Computed values

WHfS₄, two-dimensional structure, on the lattice of WMoS4
functional: HSE06
computed band gap: 0.00 eV

orthorhombic InS (No. 58), +3% shear strain between [100] and [001]
functional: LDA
energy difference ΔE with respect to the unstrained lattice: 0.814 meV/atom
shearing stress: 0.401 GPa

RhSe₂ (No. 194)
functional: PBE+D3(BJ)
E_form: -0.14 eV atom⁻¹

MnNiO2 (P3m1)
functional: PBE
average volume per atom: 10.0 Å³ per atom

MgSnO₂ (No. 129)
functional: LDA
CBM effective mass: 0.58 m_0

1T-PtSe2 (P-3m1), -2.4% uniaxial strain along [1-100]
functional: vdW-DF-cx
density of electronic states g(E) within roughly 0.2 eV on either side of the Fermi level: 0.250 states/eV per atom

HfGeSn₂O₈ (No. 25)
functional: r2SCAN+rVV10
CBM effective mass: 0.26 m_0

Rb₄PCl (No. 187), at 0.5 GPa
functional: revPBE
average volume per atom: 39.1 Å³ per atom